monoclinic (P21/c) HfO2 with Al on 12.5% of the cation sites and compensating vacancies on 3.12% of the O sites, with the dopants filling adjacent cation planes in turn, normal to the polar phase's a axis, relaxed lattice, Hf28Al4O62 simulation cell
functional: HSE06
remark: not checked against measurements
⟨ε∞⟩: 4.10